1. amorphous InGaZnO4, O atom (bonded to 1 In and 2 Ga at 1.86 to 2.16 Å), defect-free, melt-quenched sample 6: r²SCAN (remark: such values missed their lab check; a learned potential made the glass) ¹⁷O C_Q 5.72 MHz, EFG asymmetry parameter η 0.48